{"compound": "Pt₅MnSi", "space_group": "P4/mmm", "method": "DFT-r2SCAN", "rigidity modulus [GPa]": 85, "Young's modulus (Y) [GPa]": 227}